{"compound": "underdense amorphous InGaZnO4 of density 5.53 g/cm³", "system": "In atom (bonded to 5 O; to 6 O without the defect; 2.51 Å from the defect) at an O vacancy holding one H (charge +1; as H on metal; the missing O was bonded to 4 In; nearest metals In at 2.2 Å, In at 2.3 Å, In at 2.5 Å, In at 2.5 Å and Ga at 3.5 Å)", "method": "r²SCAN", "remark": "such values missed their lab check, which had only other elements; a learned potential made the glass", "¹¹⁵In quadrupole coupling C_Q (eQV_zz/h) [MHz]": 245, "asymmetry parameter η of the electric field gradient tensor": 0.81}